{"compound": "GeHInSr", "space_group": "P3m1", "system": "Sn_Ge, 1 in 9", "method": "DFT-r2SCAN", "computed width of the largest electronic gap close to EF [eV]": 0.786, "computed ε(lowest unoccupied) − ε(highest occupied) [eV]": 0.786}